DFT results

Crystal & Case & Functional & Remark & ⁷¹Ga C_Q [MHz] \\
\hline
amorphous phase of InGaZnO$_4$ (3 K/ps quench) & Ga atom (bonded to 4 O at 1.81 to 1.97 Å) (the higher in coupling of 2 such), defect-free quenched configuration #2 & HSE06 on r2SCAN geometries & such values missed their lab check; a learned potential made the glass & 27.0 \\